{"formula": "YInAl6N8 (yttrium indium aluminum nitride)", "sg": "Pm, monoclinic", "case": "Hg_Al (site 2 of 6), 1/12 substitution", "xc": "CAM-B3LYP", "remark": "doubtful: the run may have ended in a false, metastable or unconverged electronic or spin state", "theoretical largest gap near EF [eV]": 1.730, "theoretical HOMO-LUMO gap [eV]": 0.000}
{"formula": "Mg3MoN4", "sg": "Pmn21", "case": "Ag substituting for Mg (site 1 of 2), 1 in 12", "xc": "RS-DDH", "theoretical largest gap near EF [eV]": 2.654, "theoretical HOMO-LUMO gap [eV]": 1.316, "net magnetic moment of the simulation cell (spin only) [Bohr magnetons]": 1, "largest local magnetic moment (spin contribution) [Bohr magnetons]": 0.251}